Simulation summary

## NaBaNb2O6 [P4/mmm], wavelength: 633, thickness: 10
r²SCAN results
CIELAB a*: -1
b* component in CIE L*a*b* color space: -25
chroma √(a*² + b*²): 25
total solar absorptance of a smooth, flat surface: 53 %
daylight transmittance at a film thickness of 10 nm: 98 %
width of the energy window where the principal components of Re ε differ in sign: 0.00 eV

## NaB6 [Pm-3m], wavelength: 1240, thickness: 10
r²SCAN results
CIELAB a*: 43
b* component in CIE L*a*b* color space: 76
chroma √(a*² + b*²): 87
total solar absorptance of a smooth, flat surface: 34 %
daylight transmittance at a film thickness of 10 nm: 96 %
width of the energy window where the principal components of Re ε differ in sign: 0.00 eV

## Sc2ZrN3 [Immm], wavelength: 633, thickness: 10
PBEsol results
CIELAB a*: -16
b* component in CIE L*a*b* color space: -17
chroma √(a*² + b*²): 24
total solar absorptance of a smooth, flat surface: 44 %
daylight transmittance at a film thickness of 10 nm: 83 %
width of the energy window where the principal components of Re ε differ in sign: 0.00 eV

## SrY2O2 [I4/mmm], wavelength: 1550, thickness: 10
PBEsol results
CIELAB a*: 18
b* component in CIE L*a*b* color space: 40
chroma √(a*² + b*²): 44
total solar absorptance of a smooth, flat surface: 58 %
daylight transmittance at a film thickness of 10 nm: 80 %
width of the energy window where the principal components of Re ε differ in sign: 0.10 eV